DFT results

formula & symmetry & method & remark & result \\
\hline
half-Heusler LiGaSn(310) surface & #216 & r2SCAN & - & workfunction 3.84 eV \\
Pr12N7F2 & C2/m & r2SCAN & 4f moments left out & net spin moment 0.14 μ_B/atom \\